DFT results

| crystal | space group | system | theory | mean distance to the nearest neighbour [Å] | mean distance from the Na site to its 6 nearest neighbours [Å] |
|---|---|---|---|---|---|
| cubic Cl6InKNaRb | F-43m, No. 216 | fixed KRbInCuCl6 cell | r2SCAN | 2.698 | 2.562 |